| formula | space group | case | functional | remark | result |
|---|---|---|---|---|---|
| BiCuO$_{2}$ | C2/m | (010) surface, 5.4 Å slab | DFT-r2SCAN | - | ionization energy 4.45 eV |
| Cr$_{3}$FeMo$_{2}$ | R-3m | neutral point defect Cr$_{\mathrm{Fe}}$, supercell size: 24 atoms | DFT-PBEsol | - | avg. 1NN radial relaxation around the defect (+ outward, − inward) 0.006 angstrom; displacement d$_{max}$ of the most displaced host atom 0.015 angstrom |
| Pt$_{3}$V$_{2}$ | I4/mmm | (110) surface, 7.6 Å slab | r2SCAN+SOC | doubtful: it includes the strain energy of another functional's geometry | E$_{surf}$ 2.74 J/m² |
| Hf2Ni3CuAl2 | P3m1 | Fe substituting for Ni (next to 3 Al, 1 Cu, 4 Hf and 3 Ni), 8.33% Fe | HISS | - | DOS within ~0.4 eV of E$_{F}$ 0.338 states/eV per atom |